First-principles data

half-Heusler LiInSn | r²SCAN | L* value: 76 | redness (a*): 2 | CIELAB b*: -5 | metric chroma C*ab: 5
Ba₂RuIrSi₂ (barium ruthenium iridium silicide) (space group P4̄m2) | r2SCAN+rVV10 | L* value: 62 | redness (a*): 8 | CIELAB b*: -9 | metric chroma C*ab: 12
Na₂PdPb intermetallic (space group C2/m) | r²SCAN | L* value: 72 | redness (a*): 2 | CIELAB b*: 0.00 | metric chroma C*ab: 2
Ba₂RuRhSi₂ (barium ruthenium rhodium silicide) (space group P4̄m2) | r2SCAN+rVV10 | L* value: 62 | redness (a*): 6 | CIELAB b*: -12 | metric chroma C*ab: 13
VRuRh₂ intermetallic (space group P4/mmm) | r²SCAN | L* value: 89 | redness (a*): -2 | CIELAB b*: -1 | metric chroma C*ab: 2
CoRhTe₄ (cobalt rhodium telluride) (space group P2/m) | r2SCAN+rVV10 | L* value: 79 | redness (a*): -2 | CIELAB b*: 0.00 | metric chroma C*ab: 2
HfZr12Bi3 (space group Pmmm) | r²SCAN | L* value: 81 | redness (a*): -2 | CIELAB b*: 7 | metric chroma C*ab: 7
Mg₂Pt₅GaB₂ (magnesium platinum gallium boride) (space group P4/mbm) | r²SCAN | L* value: 79 | redness (a*): -1 | CIELAB b*: 3 | metric chroma C*ab: 3
Zr₃Ir₂PdZn₂Al (space group Amm2) | r²SCAN | L* value: 79 | redness (a*): -3 | CIELAB b*: 1 | metric chroma C*ab: 3
Ba₂Pd₄AgBi₃ intermetallic (space group P4̄m2) | r2SCAN+rVV10 | L* value: 73 | redness (a*): 1 | CIELAB b*: 10 | metric chroma C*ab: 10
Sc₃CoRh₂ intermetallic (space group P4/mmm) | r²SCAN | L* value: 71 | redness (a*): 5 | CIELAB b*: 3 | metric chroma C*ab: 6
Hf₄Bi₂AsP (space group P3̄m1) | r²SCAN | L* value: 72 | redness (a*): 1 | CIELAB b*: -1 | metric chroma C*ab: 2
Pd₄Cu₅ intermetallic (space group I4/mmm) | r²SCAN | L* value: 82 | redness (a*): 2 | CIELAB b*: 6 | metric chroma C*ab: 7
Nb₁₂IrIn₃ intermetallic (space group Pmmm) | r²SCAN | L* value: 83 | redness (a*): 1 | CIELAB b*: 3 | metric chroma C*ab: 4
TaNb₈ intermetallic (space group I4/mmm) | r²SCAN | L* value: 77 | redness (a*): 2 | CIELAB b*: -4 | metric chroma C*ab: 4
Ca₂Ag₃GaAl₄ intermetallic (space group P4̄m2) | r²SCAN | L* value: 82 | redness (a*): -3 | CIELAB b*: 8 | metric chroma C*ab: 8